Task: estimate the HSE06 on r²SCAN geometries result for an O atom (bonded to 1 In and 2 Ga at 1.85 to 2.21 Å) in low-density a-InGaZnO4 (ρ = 5.53 g/cm³) (pristine, quenched model 3) (remark: such values missed their lab check; a learned potential made the glass).
Answer: ¹⁷O C_Q 4.45 MHz